Calculated properties

| compound | symmetry | system | theory | result |
|---|---|---|---|---|
| orthorhombic InSbSe3 | Cmc21 | - | HSE06 + spin-orbit coupling | intrinsic σ/τ at room temperature 1.3e-05 ×10¹⁸ per Ω m s; intrinsic σ/τ at 600 K 0.012 ×10¹⁸ per Ω m s; intrinsic σ/τ at 900 K 0.16 ×10¹⁸ per Ω m s |
| tetragonal BeZnSi2As4 | I-4 | - | r2SCAN | powder SHG coefficient 43.2 pm/V; maximum SHG coefficient d for parallel pump and harmonic polarizations 59.0 pm/V; Miller δ 0.054 pm/V |
| NaNdS2 | R-3m | at 600 K | r2SCAN | median speed of heat-carrying phonons along the lowest-κ direction 2.0 km s⁻¹; median lifetime of heat-carrying phonons along the direction of lowest thermal conductivity 12 ps |
| monoclinic In2Cr3O8 | C2/m | - | r²SCAN+U | first-neighbor distance r(Cr–O) 1.90 Å; first-neighbor distance r(In–O) 2.12 Å |
| Rb2Te2 | P-62m | - | r2SCAN | refractive index for light polarized perpendicular to the c axis 1.766; nc 2.400 |
| trigonal PbBAsO5 | P31 | electron carriers | HSE06 + spin-orbit coupling | Seebeck coefficient at 900 K and a carrier concentration of 1e+18 cm⁻³ -707 uV/K; Seebeck coefficient at 900 K and a carrier concentration of 1e+19 cm⁻³ -509 uV/K; Seebeck coefficient at 900 K and a carrier concentration of 1e+20 cm⁻³ -312 uV/K; Seebeck coefficient at 900 K and a carrier concentration of 1e+21 cm⁻³ -125 uV/K |
| CaZnAsF | P4/nmm | - | r²SCAN + spin-orbit coupling | intrinsic thermopower at 900 K with a scattering rate proportional to the density of states -716 uV/K |
| tetragonal Mg2ZnWN4 | I-42m | at T = 600 K | r2SCAN | a-axis lattice thermal conductivity 19 W/(m K); lattice thermal conductivity along the b axis 19 W/(m K); κph ∥ c 14 W/(m K) |